Computed values

compound; symmetry; system; theory; remark; result
LaPdGe2; Cmcm; (001) facet, t_film = 4.4 Å; r2SCAN meta-GGA; -; WF 4.0 eV
Ti2GeSi3; Pmm2; (110) facet, t_film = 4.5 Å; DFT (PBEsol); -; surface formation energy 1.4 J/m^2
Zn2SSe; Cm; neutral Se interstitial, 24-atom cell, from the pure elements; DFT (PBEsol); -; defect formation energy 2.7 eV
YSc4Ir5; P4/mmm; neutral Sc-on-Y antisite defect, relative to the pure elements, supercell of 40 atoms; PET-OMAD-S (machine-learned potential); -; defect formation energy -0.4 eV
CaLa2Te3; P-3m1; -; DFT (PBEsol); -; cell volume per atom 32 Å^3/atom
MgYGe; I4/mmm; (001) facet, t_film = 22.7 Å; WC; -; WF 3.0 eV
Pb5Sn3S8; Pmm2; -; DFT (PBEsol); -; cell volume per atom 25 Å^3/atom
SrAs3; C2/m; P substituting for As (3-fold site), 1 in 48; r2SCAN meta-GGA; -; density of states within about 0.4 eV of the Fermi energy 0.087 states/eV per atom
Hf2CuGe; P21/m; (100) facet, t_film = 9.9 Å; HSEsol; -; WF 3.5 eV
Sn2SiTe3S; Cm; -; HLE17; -; electron band mass 0.63 m_0
Ta4Cr3; P6/mmm; neutral Ta vacancy (15-fold site), 28-atom cell; HSE06 hybrid DFT; -; density of states within about 0.4 eV of the Fermi energy 0.613 states/eV per atom
NbNi2Si2; I4/mmm; -; DFT (PBEsol); -; "density of states within about 0.2 eV of the Fermi energy 0.592 states/eV per atom; isotropic shear modulus μ (Hill approximation) 87.84 GPa; Hill Young's modulus E_H 231.2 GPa; stiffness matrix element C11 285.6 GPa; stiffness matrix element C12 164.3 GPa; stiffness matrix element C13 163.2 GPa"
YSc4CuS8; R3m; As atom occupying a S lattice site (next to 1 Cu and 3 Sc), 1 out of 16; r2SCAN meta-GGA; -; energy of substitution 2.8 eV
LaPtPdIn; R3m; -; r2SCAN meta-GGA; -; density of states within about 0.4 eV of the Fermi energy 0.477 states/eV per atom
ZrNiPt7; Fmm2; -; r2SCAN meta-GGA; -; formation enthalpy -0.5 eV per atom
WMo2Se3Te3; Cm; -; r2SCAN+rVV10; -; m_h* (harmonic average over directions) 1.185 m_0
CoCu6; R-3m; -; optB88-vdW; -; "density of states within about 0.4 eV of the Fermi energy 0.500 states/eV per atom; spin polarisation in the vicinity of the Fermi level -35.62 %; maximum site-projected spin moment 1.451 μB"
TaNbMo2; P4/mmm; -; r2SCAN meta-GGA; -; density of states within about 0.4 eV of the Fermi energy 0.700 states/eV per atom
MnFeCo2Ni4; P4/mmm; -; DFT (PBEsol); -; "density of states within about 0.4 eV of the Fermi energy 1.112 states/eV per atom; spin polarisation in the vicinity of the Fermi level -6.61 %; maximum site-projected spin moment 2.829 μB"
LaIrCoO6; P312; -; DFT (PBEsol); -; frequency of the lowest Γ-point optical mode (negative values denote imaginary frequencies) 109.1 cm-1
Cr2Al; P-3m1; (10-10) surface, 14.1 Å film; HSE06 hybrid DFT; -; computed electronic band gap 0.0 eV
CdSnAsSb; Cc; -; SG4; -; formation enthalpy 0.0 eV per atom
Pt4Ni4Ga; -; (100) film, about 8 Å thick (on the ordered crystal's own axes), with Co for the outermost Ni; DFT (PBEsol); -; WF 4.8 eV
InGaSTe; R3m; 2D sheet, 1-layer; r2SCAN+D3(BJ); -; cleaving energy 0.3 J/m^2
Zr2Ni2Ag; P4/mbm; Al atom occupying a Ni lattice site, 1 out of 12; DFT (PBEsol); -; density of states within about 0.4 eV of the Fermi energy 0.781 states/eV per atom
Co2PtSi2; -; (100) slab, approximately 13 Å thick, indexed in the ordered unit cell, with Ni on the outermost Co sites; HISS; -; density of states within about 0.2 eV of the Fermi energy 0.385 states/eV per atom
Ca2ScPd3; P4/mmm; (101) facet, t_film = 9.6 Å; HSE06 hybrid DFT; -; computed electronic band gap 0.0 eV
Sc2Ni12P7; P-6; neutral P-on-Sc antisite defect (15-fold site), 42-atom supercell; r2SCAN-L; -; density of states within about 0.4 eV of the Fermi energy 0.524 states/eV per atom
LaPd7; Fm-3m; Y atom occupying a La lattice site, 1 out of 4; DFT-LDA; doubtful: it includes the strain energy of another functional's geometry; energy of substitution -0.4 eV
Pt2Cu; P3m1; Ag atom occupying a Pt lattice site (site 1 of 4), 1 out of 24; PET-MAD-S 1.6 (machine-learned potential); -; energy of substitution 0.6 eV
Pt3Au; Pmmm; (110) facet, t_film = 6.9 Å; r2SCAN+SOC; doubtful; density of states within about 0.2 eV of the Fermi energy 1.345 states/eV per atom
PtNiAgAl3; P3m1; (11-20) surface, 8.6 Å film; r2SCAN meta-GGA; -; density of states within about 0.2 eV of the Fermi energy 0.401 states/eV per atom